First-principles data

- gaseous TaI3, name: tantalum triiodide: binary-encounter-Bethe (BEB) theory on Hartree-Fock orbitals with an ωB97M-V threshold (remark: not checked against measurements; Hartree-Fock's electronic state may differ from DFT's; a ground state's spin is unsure) electron-impact ionisation rate coefficient for Maxwellian electrons at kT = 2 eV 1.1e-15 m³/s, electron-impact ionisation rate coefficient for Maxwellian electrons at kT = 3 eV 7.5e-15 m³/s, electron-impact ionisation rate coefficient for Maxwellian electrons at kT = 5 eV 4.1e-14 m³/s, electron-impact ionisation rate coefficient for Maxwellian electrons at kT = 10 eV 1.8e-13 m³/s
- gaseous C2H6, name: ethane: binary-encounter-Bethe (BEB) theory on Hartree-Fock orbitals with an ωB97M-V threshold (remark: not checked against measurements) electron-impact ionisation rate coefficient for Maxwellian electrons at kT = 2 eV 6.8e-17 m³/s, electron-impact ionisation rate coefficient for Maxwellian electrons at kT = 3 eV 7.7e-16 m³/s, electron-impact ionisation rate coefficient for Maxwellian electrons at kT = 5 eV 6.4e-15 m³/s, electron-impact ionisation rate coefficient for Maxwellian electrons at kT = 10 eV 3.9e-14 m³/s
- gas-phase ion-pair formation e⁻ + GeMe(OMe)3 → GeMe(OMe)2⁺ + OCH3⁻ + e⁻: ωB97M-V//ωB97X-D3(BJ) (remark: not checked against measurements) 0 K thermochemical limit for the reaction 9.03 eV
- Sb on In's site beside a vacancy of Se in free-standing monolayer InSe: dielectric-dependent range-separated hybrid r2SCAN equilibrium charge state at midgap 0.00 e, most positive stable charge state 2 e, lowest accessible stable charge state q -2 e
- amorphous In-Zn oxide (In:Zn = 1:3), O atom (bonded to 1 In and 3 Zn; 2.99 Å from the defect) at interstitial H (charge -1; as H on metal; nearest metals In at 2.0 Å, In at 2.1 Å, Zn at 2.4 Å, Zn at 2.6 Å and Zn at 2.7 Å): DFT-r2SCAN (remark: such values missed their lab check; a learned potential made the glass; usually not the lowest form at this charge) ¹⁷O quadrupole coupling constant (C_Q) -2.56 MHz, η (EFG) 0.87
- reaction Al(N(CH3)2)(acac)* → Al(acac)* + N(CH3)2* on Al-terminated RuAl(100), acac: acetylacetonate: rev-vdW-DF2 dTS(Al-N), breaking bond 3.47 Å, imaginary frequency of the transition state (magnitude, rigid slab) 59 cm-1, total net Bader charge of the adsorbed species in the TS geometry -2.52 e, ZPE correction to Ea,fwd -0.09 eV
- gas-phase reaction GeMe3(iBu) → GeMe3 + iBu: a collision-limit estimate on ωB97M-V//PBE0-D3(BJ) (remark: not checked against measurements) upper limit of log10 k∞ (k∞ in s⁻¹) at 200 °C -15.8, upper limit of log10 k∞ (k∞ in s⁻¹) at 300 °C -9.5, upper limit of log10 k∞ (k∞ in s⁻¹) at 400 °C -5.1
- α-Ga2O3, Co_i center: DFT-HSE06 (remark: a lower state may be missing; a further charge may be stable; this method missed its lab check) lower end of the stable charge-state range 0.00 e
- Sc at the Σ7 (21-30)[0001] symmetric tilt grain boundary in hcp Ru, substituting for Ru, 3.28 solute atoms per nm²: LAK + Landauer transport (remark: the same calculation in r2SCAN missed its lab check on pure metals' clean boundaries; may not be converged) solute contribution to the specific grain boundary resistance 0.266 fΩ m², area-specific resistance 0.844 fΩ m², 1 − T̄ (T̄ = mean electron transmission probability) 55.3 %, area-normalised Landauer conductance, G/A 0.6549 ×10¹⁵ S/m²
- polar orthorhombic (Pca21) HfO2 with Ce on 6.25% of the cation sites, (111) film at +3% biaxial strain, one quasi-random Hf30Ce2O64 cell, lowest unconstrained path found for polarization reversal in 32 formula units: HSE06 on r2SCAN+rVV10 geometries calculated bandgap (at the transition state) 4.06 eV
- non-crystalline InGaZnO4, In atom (with a share of the trapped electrons; neighbours O at 2.16, 2.17, 2.19 and 2.23 Å; nearest metal In at 2.81 Å; 1.52 Å from the defect) at an O vacancy (charge 0; the missing O was bonded to 3 In and 1 Zn; nearest metals In at 1.5 Å, In at 2.0 Å, In at 2.4 Å, Zn at 2.5 Å and Zn at 3.1 Å): LAK on r2SCAN geometries (remark: such values missed their lab check, which had only other elements; a learned potential made the glass; the sign means little, as η is near 1) ¹¹⁵In quadrupolar coupling constant C_Q -108 MHz, η (EFG) 0.91
- gaseous GeCl4(NMe3): PBE0-D3(BJ) dipole moment 6.13 D, E_HOMO -8.29 eV, calculated HOMO-LUMO separation 5.85 eV, zero-point vibrational energy (ZPVE) 340.9 kJ/mol, S°(298 K) 467 J/(mol K), harmonic IR peak position of the most intense band 419 cm-1
- zinc blende Si0.5Ge0.5, C_Si–V_Si center, ordered alloy, total magnetic moment 1 μB for q = -1 and 0 μB for q = -2: HSE06 + one-dimensional multiphonon theory (remark: the spin is unsure; the same atoms are lower as another defect; a lower electronic state was found; such values missed their lab check badly, and real capture can be far faster) electron capture cross-section σn at room temperature via direct multiphonon emission, defect charge q = -1 before capture 9.3e-18 cm², electron capture cross-section σn at 150 K via direct multiphonon emission, defect charge q = -1 before capture 4.6e-19 cm², electron capture cross-section σn at 450 K via direct multiphonon emission, defect charge q = -1 before capture 3e-17 cm², direct multiphonon rate coefficient for electron capture at room temperature into the defect with initial charge q = -1 1.9e-10 cm³/s, activation energy of the electron capture cross-section near 300 K, charge state -1 0.09 eV
- rock salt MgO, Hg_Mg center, ground-state configuration in each charge state: DD-r2SCAN (remark: not checked against measurements) relaxation volume in charge state 0 12.0 Å³, biaxial strain coefficient of the formation energy, (001) plane, tensile strain positive, charge state q = 0 -189 meV/%, ∂E_form/∂ε for [110] uniaxial loading with free lateral relaxation, tensile strain positive, charge 0 -89 meV/%
- gaseous Ti(OMe)4(py), py: pyridine: PBE0-D3(BJ) shortest Ti–O bond distance between the central atom and a ligand 1.816 Å, d_max(Ti-O), center to ligand 1.832 Å, Ti-L bond length (L bound through N) 2.362 Å, partial charge on the central Ti from IAO population analysis 1.51 e, Bader charge of the central Ti atom 2.34 e
- TiSi2 (Cmcm), randomly distributed O interstitials, 6.1 defects per 100 lattice sites: DFT-PBEsol Fermi-level DOS per atom 0.35 states/(eV atom)
- N on O's site in amorphous In-Ga-Zn oxide (In:Ga:Zn = 2:3:1), at an O site originally bonded to Ga at 1.87 Å, In at 2.12 Å, In at 2.14 Å: DFT-HSE06 (remark: a learned potential made the glass; not checked against measurements, and a related check on crystals missed; a single hole may be bound too weakly; one site in one model) trap depth Ec − Et (+/0) 0.60 eV, trap depth Ec − Et (0/−) 0.79 eV, trap level Et − Ev (+/0) 2.06 eV, trap level Et − Ev (0/−) 1.88 eV
- MoO(C2H5)Cl3···Al(C2H5)2Cl product complex formed by gas-phase ligand exchange between MoOCl4 and Al(C2H5)3, singlet state: PBE0-D3(BJ)//ωB97X-D3(BJ) (remark: not checked against measurements) H_rel (298 K, separated reactants as zero) -185.6 kJ/mol
- electron-induced ion-pair dissociation of gaseous Ti(SiCl3)Cl3 into SiCl3⁺ and TiCl3⁻: PBE0-D3(BJ)//ωB97X-D3(BJ) (remark: not checked against measurements) 0 K thermochemical limit for the reaction 7.60 eV
- aqueous-phase reaction of HCl with Ge(GeH3)3–OH (germanium cluster model) that breaks the Ge–O bond, microsolvated by 3 additional H2O, c(preassociated etchant) = 1 mol/L, direct path without an adduct: ωB97M-V/SMD//B3LYP-D4 (remark: this method missed its lab check) effective activation Gibbs energy at 25 °C (maximum rise above the lowest preceding minimum, reactants and off-path minima included) 36.3 kJ/mol, log10 of the Eyring rate constant per bond (s⁻¹) at 25 °C and 1 M preassociated etchant 6.4
- amorphous oxide with a metal composition of In:Ga:Zn = 2:1:1, In atom (bonded to 6 O; 3.03 Å from the defect) at interstitial H (charge +1; as a hydroxyl; nearest metals Zn at 2.3 Å, Ga at 2.4 Å, Zn at 2.9 Å, Zn at 3.0 Å and In at 3.0 Å): DFT-r2SCAN (remark: not checked against measurements; a learned potential made the glass; the structure isn't a minimum in HSE06; without the cell's charged background, about 0.2 eV higher per unit of positive charge; with the core hole its sign may differ) In 1s binding energy shift in the initial-state approximation, relative to the In mean in the pristine film 0.13 eV, ΔEB(In 1s, initial state) with respect to the same site in the defect-free cell 0.13 eV
- amorphous oxide with a metal composition of In:Ga:Zn = 2:1:3, In atom (neighbours O at 2.08, 2.10, 2.14, 2.19 and 2.20 Å; nearest metal In at 3.13 Å; 2.27 Å from the defect) at an O vacancy (charge +1; the missing O was bonded to 2 In and 1 Zn; nearest metals In at 2.1 Å, In at 2.3 Å, Zn at 2.3 Å, In at 3.0 Å and In at 3.2 Å): LAK on r2SCAN geometries (remark: a learned potential made the glass; this form is never the stable one in HSE06) s-projected atomic spin population (PAW sphere) 0.001 electrons, p spin population ρp inside the atom's PAW sphere 0.002 electrons, local d spin magnetization in the PAW sphere 0.005 electrons
- alpha-quartz SiO2, Al_Si–B_Si center, charge -1, C1 symmetry, local vibrational mode: the only one, in a phonon gap: HSE06 at r2SCAN's lattice (remark: its lab check passed, but had no case like this; may lie within the host's longitudinal optical band) mode frequency (harmonic) 937 cm-1
- diffusion of the As interstitial or interstitialcy along the Σ5 (001) twist grain boundary in diamond-cubic Si, net charge 0 e: DFT-HSE06 (remark: not checked against measurements) [310] migration barrier 2.04 eV, [-130] migration barrier 2.17 eV, excess migration barrier over bulk for the easiest direction 1.86 eV, migration barrier in the easiest direction minus the bulk's, plus the segregation energy -0.26 eV
- hydroxylated monoclinic HfO2(001) surface (7.6 bridging OH/nm²), surface O atom (bonded to H and 2 Hf; accepting an H bond from O, donating an H bond to O; 0.2 Å below the adsorbate-free surface's top heavy atom) beside reacted acetylacetone (enol) (split into C5H7O2 (on Hf) and H (on O)), θ = 0.95 nm⁻²: HSE06 ΔSCF on r2SCAN+rVV10 geometries (remark: its lab check passed, but had no case like this; other products may be lower) O 1s binding energy (referenced to the vacuum level of the adsorbate-free surface, calibrated to one measured line) 536.32 eV, O 1s chemical shift referenced to the substrate's own O 1s line 1.01 eV
- Li4RhH5 (I4/mmm), crystal structure from r2SCAN: LAK mean Fermi velocity vF 6.73 ×10⁵ m/s
- the gas-phase dissociative ionization e⁻ + Rh(Me-amd)(CO)2 → Rh(CO)2 + Me-amd⁺ (rearranged) + 2 e⁻, Me-amd: N,N'-dimethylacetamidinato: PBE0-D3(BJ)//ωB97X-D3(BJ) (remark: not checked against measurements) 0 K thermochemical limit for the reaction 11.93 eV
- ligand redistribution TaCl5(g) + AlH3(g) → TaHCl4(g) + AlH2Cl(g): ωB97X-D3(BJ) ΔrS(298 K, 1 bar) 28.4 J/(mol K), change in zero-point energy on reaction 6.3 kJ/mol
- ionizing collision of an electron with a free CHFCl molecule producing CHF + Cl⁺ + 2e: B2GP-PLYP-D3(BJ)//ωB97X-D3(BJ) (remark: not checked against measurements) 0 K thermochemical limit for the reaction 16.38 eV
- In2O3 (Ia-3) with Ge on 6.25% of the In sites (1.9×10²¹ cm⁻³), periodic array of neutral dopants, site beside 6 O, at the undoped r2SCAN lattice, site symmetry -3, no spin-orbit coupling: HSE06 on r2SCAN geometries (remark: this method missed its lab check; another form is close in energy, and other methods may prefer it) Fermi energy EF above the valence-band maximum (VBM) 4.055 eV, blue shift of the absorption edge 1.494 eV, electron conductivity effective mass 0.429 mₑ, bare plasma energy 2.48 eV
- CCHCHCCHCO* → CHCCHCHC* + CO* on Rh(211): r2SCAN+rVV10//rev-vdW-DF2 (remark: not checked against measurements; the slab's lower magnetic state isn't used) reaction energy for separately adsorbed reactants and products -0.88 eV
- the gas-phase dissociation BCl(OH2) → B(OH2) + Cl: B2GP-PLYP-D3(BJ)//ωB97X-D3(BJ) (remark: not checked against measurements) 0 K bond dissociation energy 5.07 eV